Calculated properties

beta-NiMn, at 10 GPa
functional: DFT (PBEsol)
density of electronic states g(E) within roughly 0.2 eV on either side of the Fermi level: 0.805 states/eV per atom
⟨v_F⟩: 3.461 10⁵ m/s
spin polarization near E_F: -58.51 %
largest atomic spin magnetic moment: 3.357 Bohr magnetons
free-carrier plasma energy averaged over all directions: 5.774 eV
mean ρ_0 × λ over crystal directions: 7.202 10⁻¹⁶ Ω m²

Ag2ZnPbS4 [I-42m], +2.4% biaxial strain in the (100) plane
functional: DFT (PBE)
remark: doubtful
density of electronic states g(E) within roughly 0.2 eV on either side of the Fermi level: 0.251 states/eV per atom

Fe2CoPt3Ni2 [Pmm2, orthorhombic], +6.75% shear strain between [001] and [010]
functional: DFT (PBE)
density of electronic states g(E) within roughly 0.2 eV on either side of the Fermi level: 0.682 states/eV per atom
spin polarization near E_F: -50.07 %
largest atomic spin magnetic moment: 3.057 Bohr magnetons
E_strained − E_unstrained: 21.42 meV/atom
shear component of the stress tensor: 7.764 GPa

LaTi2SbO6 [Cm], at 16 GPa
functional: SCAN
density of electronic states g(E) within roughly 0.2 eV on either side of the Fermi level: 0.131 states/eV per atom

HfSn [P213]
functional: WC
density of electronic states g(E) within roughly 0.2 eV on either side of the Fermi level: 0.840 states/eV per atom

Co3Cu3Sn2 [Amm2], -4.5% biaxial strain in the (001) plane
functional: DFT (PBEsol)
density of electronic states g(E) within roughly 0.2 eV on either side of the Fermi level: 0.977 states/eV per atom
spin polarization near E_F: -49.43 %
largest atomic spin magnetic moment: 0.862 Bohr magnetons
E_strained − E_unstrained: 48.30 meV/atom
⟨σ_∥⟩ (tension positive): -12.53 GPa

Al2PCl [R-3m, rhombohedral], on the lattice of In2PCl
functional: DFT-LDA
density of electronic states g(E) within roughly 0.2 eV on either side of the Fermi level: 0.328 states/eV per atom

rutile-type IrO2, +1.5% biaxial strain in the (001) plane
functional: SCAN
density of electronic states g(E) within roughly 0.2 eV on either side of the Fermi level: 0.489 states/eV per atom
E_strained − E_unstrained: 6.529 meV/atom
⟨σ_∥⟩ (tension positive): 6.927 GPa

TiRu2Cu [P4/mmm]
functional: DFT (PBE)
density of electronic states g(E) within roughly 0.2 eV on either side of the Fermi level: 1.129 states/eV per atom
⟨v_F⟩: 3.348 10⁵ m/s

VTi3Si2Ge2 [Pm], on the lattice of HfTi3Si2Ge2
functional: DFT (PBE)
density of electronic states g(E) within roughly 0.2 eV on either side of the Fermi level: 0.595 states/eV per atom

NiAuSi4 [P4/mmm, tetragonal]
functional: DFT (PBE)
density of electronic states g(E) within roughly 0.2 eV on either side of the Fermi level: 0.393 states/eV per atom

fluorite-type ScH2
functional: DFT (r2SCAN)
density of electronic states g(E) within roughly 0.2 eV on either side of the Fermi level: 0.224 states/eV per atom
⟨v_F⟩: 5.917 10⁵ m/s
G_Hill: 75.70 GPa
polycrystalline Young's modulus (Hill): 181.9 GPa
C11: 183.6 GPa
C12: 60.58 GPa